Pb2NiNpO8 in Cmmm
functional: r²SCAN+U
formation energy: -1.74 eV/atom

tetragonal Lu5Sn3O in No. 140
functional: r²SCAN
calculated band gap: 0.00 eV

orthorhombic FrAgCl2 in No. 63
functional: r²SCAN+rVV10
electron density of states mass: 0.34 m_e
effective density of conduction states at 300 K: 5.1e+18 per cm³
distance to the next conduction band: 1.19 eV
hole mass: 1.5 m_e
hole density of states mass: 5.8 m_e
effective density of valence states at 300 K: 3.5e+20 per cm³

MgNi2Zn2 in P4/mbm
functional: r²SCAN
interband ε2 (0.5 eV): 46
interband ε2 (0.75 eV): 38
interband ε2 (1 eV): 32
interband ε2 (1.25 eV): 30
interband ε2 (1.5 eV): 21
interband ε2 (2 eV): 15

monoclinic SiOF2 in No. 4
functional: r²SCAN+rVV10
mean Bader charge (Si): 3.38 e
mean Bader charge (O): -1.66 e
mean Bader charge (F): -0.86 e

hexagonal barium hydroxide bromide in No. 186
functional: HSE
calculated band gap: 5.84 eV

cubic LaCu3O4 in No. 223
functional: r²SCAN
net magnetic moment: 0.00 μB/atom

orthorhombic Nd2Co3Al9 in No. 63
functional: r²SCAN
shear modulus: 78.0 GPa
Young's modulus: 191 GPa
Poisson ratio: 0.22
density: 5.21 g/cm³
hydrostatic bulk modulus: 113 GPa
universal anisotropy index: 0.11

C2H8Cl2CoN4S2 in Cc
functional: r²SCAN+rVV10
elastic constant (C11): 36.4 GPa
elastic constant (C12): 14.9 GPa
elastic constant (C13): 14.4 GPa
elastic constant (C22): 15.4 GPa
elastic constant (C23): 8.7 GPa
elastic constant (C33): 31.4 GPa

Rb2LaNpS4 in P2/m
functional: r²SCAN+rVV10 shifted to the HSE06 gap
calculated onset above band gap: 0.34 eV
onset of direct absorption at 10 per μm: 2.48 eV
direct absorption at 589 nm: 2.6 per μm
efficiency of an ideal solar cell 0.5 μm thick by direct absorption: 21.7 %

Sr2ScOsO6 double perovskite, 189Os Mössbauer spectrum
functional: r²SCAN
isomer shift against a source of ¹⁸⁹Ir (Os): -0.16 mm/s

rhombohedral NaInBr3 in No. 146
functional: r²SCAN+rVV10
energy above hull: 40 meV/atom
cohesive energy: 2.88 eV/atom
density: 4.02 g/cm³